Computed values

intermetallic Y4CoRh3 (space group P4/mmm); DFT (r2SCAN); average volume per atom: 19.9 Å3/atom
InBi (space group F-43m); r²SCAN+rVV10; C11: 52.2 GPa; C12: 31.4 GPa; C44: 22.2 GPa
RbAgPtCl6 (rubidium silver platinum chloride) (space group P312); r²SCAN+rVV10; formation energy from the elements: -1.05 eV atom⁻¹
LiRaLaTeO6 (space group F-43m); DFT (r2SCAN); 5p orbital population per Te atom (occupied states): 1.2; Te 5p-band center vs. VBM (occupied states): -4.75 eV; 2p orbital population per O atom (occupied states): 5.1; O 2p-band center vs. VBM (occupied states): -1.81 eV
C4H8Li2O8 (space group P-1); r²SCAN+rVV10; C11: 63.4 GPa; C12: 24.0 GPa; C13: 39.4 GPa; C22: 46.3 GPa; C23: 19.6 GPa; C33: 54.6 GPa
intermetallic HfTi4Nb2 (space group R-3m); DFT (r2SCAN); ρλ along the worst axis: 19.3 ×10⁻¹⁶ Ω m²
Ca2PtCu3Ge4 (calcium platinum copper germanide) (space group P-4m2); DFT (r2SCAN); CIE 1976 lightness: 83; CIELAB a*: -2; CIELAB b* (+ yellow, − blue): 26; colour coordinate C* (CIELAB): 26
V7S8 (vanadium sulfide) (space group C2); DFT (r2SCAN); average Bader volume per V atom: 10.1 Å3; average Bader volume per S atom: 21.4 Å3
intermetallic LaAuZn2In (space group I-4m2); DFT (r2SCAN); unscreened Drude ħω_p: 5.12 eV; smallest principal Drude plasma energy ħω_p: 4.83 eV; ħω of the lowest plasmon: 11.83 eV; −ε′/ε″ (633 nm): 0.24; solar absorptivity of the opaque material: 38 %; visible light transmission (VLT) through a 10 nm film: 31 %
intermetallic Ca2Pt4GaSn3 (space group P-4m2); DFT (r2SCAN); average Bader charge of Ca: 1.47 e; average Bader charge of Pt: -1.27 e; average Bader charge of Ga: 0.47 e; average Bader charge of Sn: 0.56 e
Ti2RhGa (space group P4/mmm); DFT (r2SCAN); bare plasma frequency ω_pl: 4.90 eV; root mean square (RMS) electron velocity on the Fermi surface: 4.12 ×10⁵ m/s; λ × ρ_0: 8.97 ×10⁻¹⁶ Ω m²; lowest plasma frequency ω_p: 4.79 eV; ħω_p (max): 4.95 eV; ρλ along the most favorable axis: 8.64 ×10⁻¹⁶ Ω m²
Hg2Zn2O2(SeO4)2·H2O (space group Pbcm); DFT (r2SCAN); average electron effective mass: 0.38 m_e
intermetallic Ta5Nb6W (space group Immm); DFT (r2SCAN); absorption cross section per unit volume of a small sphere in water from 400 to 700 nm: 14 μm²/μm³; absorption cross section per unit volume of a small sphere in water from 700 to 1350 nm: 5.0 μm²/μm³
intermetallic V5Zn2 (space group I4/mmm); DFT (r2SCAN); largest on-site spin moment (sphere-integrated): 1.70 Bohr magnetons
intermetallic BaCaAuZn (space group Amm2); DFT (r2SCAN); width of the hyperbolic frequency range: 0.00 eV; interband ε_2 averaged over 800–2500 nm: 35
SrTbCuS3 (strontium terbium copper sulfide) (space group Cmcm); DFT (r2SCAN); average volume per atom: 21.9 Å3/atom
NaUICl4 (space group C2/m); r²SCAN+U; principal component of the electric field gradient at the sodium site: 0.51 ×10²¹ V/m²; Na quadrupolar asymmetry parameter η_Q: 0.58; magnitude of e²qQ/h at the Na site: 1.28 MHz; maximum sodium nuclear quadrupole resonance (NQR) frequency: 0.673 MHz; principal component of the electric field gradient at the iodine site: -22.3 ×10²¹ V/m²; I quadrupolar asymmetry parameter η_Q: 0.19
K3CePa3Se8 (potassium cerium protactinium selenide) (space group R-3m); r²SCAN+rVV10; average Bader charge of K: 0.80 e; average Bader charge of Ce: 1.75 e; average Bader charge of Pa: 1.97 e; average Bader charge of Se: -1.26 e
MnGa2Br6Cl2 (space group C2/m); r²SCAN+U+rVV10 shifted to the HSE06 gap; photon energy at which the direct absorption coefficient reaches 1 μm⁻¹: 4.61 eV; calculated offset of the absorption onset above the band gap: 0.50 eV; photon energy at which the direct absorption coefficient reaches 10 μm⁻¹: 5.26 eV; direct-transition absorption coefficient α(589 nm): 0.00 per μm; maximum theoretical PV efficiency for a 0.5-micrometer-thick absorber (direct absorption only): 0.0 %
ThSbNSe2 (space group P4/nmm); r²SCAN+rVV10; first-neighbor distance r(Th–N): 2.34 angstrom; first-neighbor distance r(Sb–Se): 2.54 angstrom
intermetallic LaMgIn5 (space group P4/mmm); DFT (r2SCAN); 5d orbital population per La atom (occupied states): 2.4; DOS-weighted average of E − E_F over occupied La 5d states: -2.42 eV; 4f orbital population per La atom (occupied states): 0.2; DOS-weighted average of E − E_F over occupied La 4f states: -1.12 eV; 5s orbital population per In atom (occupied states): 1.3; DOS-weighted average of E − E_F over occupied In 5s states: -5.26 eV
intermetallic CeAl4 (space group I4/mmm); DFT (r2SCAN); bare plasma frequency ω_pl: 4.44 eV; root mean square (RMS) electron velocity on the Fermi surface: 4.60 ×10⁵ m/s; λ × ρ_0: 13.2 ×10⁻¹⁶ Ω m²; lowest plasma frequency ω_p: 4.38 eV; ħω_p (max): 4.57 eV; ρλ along the most favorable axis: 12.1 ×10⁻¹⁶ Ω m²
intermetallic LiPd2Tl (space group I4/mmm); DFT (r2SCAN); formation energy from the elements: -0.41 eV atom⁻¹
Rb2NaMoF6 (space group Fm-3m); r²SCAN+U shifted to the HSE06 gap; photon energy at which the direct absorption coefficient reaches 10 μm⁻¹: 8.34 eV; direct-transition absorption coefficient α(589 nm): 0.00 per μm; maximum theoretical PV efficiency for a 0.5-micrometer-thick absorber (direct absorption only): 0.0 %
PtInTe4 (platinum indium telluride) (space group C2/m); r²SCAN+rVV10; C11: 81.7 GPa; C12: 23.9 GPa; C13: 45.0 GPa; C22: 117 GPa; C23: 45.1 GPa; C33: 67.8 GPa
RbScIn2Br6 (space group R-3); r²SCAN+rVV10; m_n* parallel to the (001) plane: 4.4 m_e; effective mass of electrons along the crystallographic c axis: 2.8 m_e
Zr3NbTe8 (space group R-3m); r²SCAN+rVV10; bare plasma frequency ω_pl: 2.25 eV; root mean square (RMS) electron velocity on the Fermi surface: 3.94 ×10⁵ m/s; λ × ρ_0: 41.4 ×10⁻¹⁶ Ω m²; lowest plasma frequency ω_p: 0.84 eV; ħω_p (max): 2.69 eV; ρλ along the most favorable axis: 29.4 ×10⁻¹⁶ Ω m²
CrIr5P (chromium iridium phosphide) (space group P4/mmm); DFT (r2SCAN); ε″ (interband, 3 eV): 27; ε″ (interband, 5 eV): 9.1
intermetallic CaAg5Al7 (space group Imm2); DFT (r2SCAN); principal component of the electric field gradient at the calcium site: -0.35 ×10²¹ V/m²; Ca quadrupolar asymmetry parameter η_Q: 0.58; magnitude of e²qQ/h at the Ca site: 0.347 MHz; maximum calcium nuclear quadrupole resonance (NQR) frequency: 0.072 MHz
SrZnSnF6 (strontium zinc tin fluoride) (space group P312); DFT (r2SCAN); average volume per atom: 16.1 Å3/atom
Li3WF7 (lithium tungsten fluoride) (space group R3m); r²SCAN+U; density-of-states mass of conduction electrons: 1.5 m_e; 300 K effective density of conduction-band states N_C: 4.6e+19 cm⁻³; separation between the lowest conduction band and the next one of the same spin: 1.94 eV; energy separation to the opposite-spin conduction band minimum: 0.80 eV; valence-band hole effective mass: 37 m_e; m*_DOS,h: 21 m_e
BiPd2O4 (bismuth palladium oxide) (space group P-1); DFT (r2SCAN); solar absorptivity of the opaque material: 69 %; visible light transmission (VLT) through a 10 nm film: 45 %; width of the hyperbolic frequency range: 0.20 eV; interband ε_2 averaged over 800–2500 nm: 2.9